First-principles data

[r2SCAN] U5N6S4 (I4/mmm): density ρ = 10.27 g/cm³, energy relative to competing phases = -3 meV per atom, cohesive energy per atom = 6.22 eV per atom, density of states at the Fermi level = 0.62 per eV per atom
[r²SCAN+rVV10] ThOI (R-3m): density ρ = 7.91 g/cm³, cohesive energy per atom = 6.29 eV per atom
[r2SCAN] TiRhPd2 (P4/mmm): density ρ = 10.44 g/cm³, energy relative to competing phases = 36 meV per atom, cohesive energy per atom = 5.21 eV per atom, density of states at the Fermi level = 0.84 per eV per atom
[r2SCAN] tetragonal IrCo₅Fe₂ (I4/mmm): density ρ = 10.48 g/cm³, energy relative to competing phases = 34 meV per atom, cohesive energy per atom = 5.09 eV per atom, density of states at the Fermi level = 0.77 per eV per atom